DFT results

| Crystal | Space group | Functional | Remark | ΔHf [eV per atom] |
|---|---|---|---|---|
| V3C2N | Immm | r²SCAN | - | -0.79 |
| Sr3Al2Se6 | I4/mmm | vdW-DF-cx | - | -1.53 |
| ordered GeS₀.₄Te₀.₆ | Cm, monoclinic | GGA-PBEsol | - | -0.15 |
| Al₂Se₂S | Cm, monoclinic | LDA | doubtful: it includes the strain energy of another functional's geometry | -0.94 |